compound & case & method & remark & net s spin on the atom (in its PAW sphere) [electrons] & net p spin on the atom (in its PAW sphere) [electrons] & net d spin on the atom (in its PAW sphere) [electrons] \\
\hline
amorphous phase of InGaZnO4 (3 K/ps quench) & Zn atom (neighbours O at 1.87, 1.87 and 2.08 Å; nearest metal Zn at 2.92 Å; 2.12 Å from the defect) at an O vacancy (charge +1; the missing O was bonded to 1 Ga and 2 Zn; nearest metals Ga at 1.8 Å, Zn at 2.1 Å, Zn at 2.1 Å, Zn at 3.2 Å and Zn at 3.5 Å) & DFT (r2SCAN) & a learned potential made the glass; this form is never the stable one in HSE06 & -0.001 & 0.008 & 0.021 \\